According to HSE06+D3(BJ), Ge substituting for S (site 2 of 3) in ZrS3 [P2_1/m] (on 1 of 24 sublattice sites) (remark: doubtful: it includes the strain energy of another functional's geometry) has an energy of substitution of 2.91 eV.
According to r²SCAN, the (11-20) face of Ni2Co3Fe2 [R3m] (3.7-Å-thick slab) has a density of states within about 0.2 eV of the Fermi energy of 0.720 states/eV per atom, a DOS spin polarization near E_F of -56.11 % and a largest local spin magnetic moment μ_spin of 3.214 Bohr magnetons.
According to PBE0, Al2Se2S3 [C2/m] has a computed E_g of 2.58 eV.
At the PET-OMat-S (machine-learned potential) level, a neutral Fe antisite on the S site in Ni2FeS4 [I4_1/amd] (28-site supercell, all Δμ = 0 relative to the elemental phases) shows an energy of formation of 2.70 eV.
At the GGA-PBEsol level, Li3PSO3 [Cm] shows an enthalpy of formation of -2.03 eV/atom.
At the MS1 level, a neutral Ca antisite on the Ag site (next to 5 Ag, 3 Ca and 4 Zn) in Zn5Ag5Ca2 [Pmmm] (24-site supercell, all Δμ = 0 relative to the elemental phases) (remark: doubtful: it includes the strain energy of another functional's geometry) shows an energy of formation of 1.05 eV.
At the GGA-PBEsol level, the (10-11) face of CuNi [R-3m] (8.5-Å-thick slab) shows a computed E_g of 0.00 eV.
According to HSE, the (0001) face of hexagonal YH3O3 (5.2-Å-thick slab) has a conduction band minimum below the vacuum level of 1.19 eV.
According to DFT-LDA, Lu substituting for Sc in AlMn3Sc2 [R-3m] (on 1 of 8 sublattice sites) (remark: doubtful: it includes the strain energy of another functional's geometry) has an energy of substitution of 0.36 eV.
At the HSE level, Al substituting for Sn in ordered Sn0.125Ge0.625Si0.25 [I-4] (on 1 of 5 sublattice sites) shows a computed largest eigenvalue gap in the neighborhood of the Fermi level of 0.751 eV and a computed gap between the highest occupied and lowest unoccupied levels of 0.000 eV.
At the GGA-PBEsol level, Li substituting for Au in Au2Ag7Sn3 [Amm2] (1 in 6) (remark: doubtful) shows a density of states within about 0.4 eV of the Fermi energy of 0.318 states/eV per atom.
According to DFT-LDA, the (110) face of MgBa2SO6 [Fm-3m] (11.0-Å-thick slab) (remark: doubtful: it includes the strain energy of another functional's geometry) has a surface energy γ of 1.22 J/m^2.